| Crystal | Space group | Method | Result |
|---|---|---|---|
| Tl2VBr4F2 | No. 139 | r2SCAN+U+rVV10 | Neel temperature 1.8 K; mean field temperature 2.6 K; Curie Weiss temperature -5.0 K; magnon bandwidth 2.0 meV; fastest magnon speed 1.3 km/s; slowest magnon speed 0.68 km/s |
| Ag2PdF6 | P-31m | r²SCAN | electrons per atom (filled shells, Ag 4d) 9.8; band centre from the valence band top (filled shells, Ag 4d) -1.05 eV; electrons per atom (filled shells, Pd 4d) 7.7; band centre from the valence band top (filled shells, Pd 4d) -3.56 eV; electrons per atom (filled shells, F 2p) 5.6; band centre from the valence band top (filled shells, F 2p) -3.86 eV |
| (NO)(BrOF4) | No. 62 | r2SCAN+rVV10 | mean Bader basin volume (N) 9.1 Å³; mean Bader basin volume (Br) 10.8 Å³; mean Bader basin volume (O) 15.6 Å³; mean Bader basin volume (F) 14.7 Å³ |
| Sr3Mg4Pd4 | No. 71 | r²SCAN | colour CIELAB (L*) 82; colour CIELAB (a*) 2; colour CIELAB (b*) 7; colour CIELAB (C*) 7 |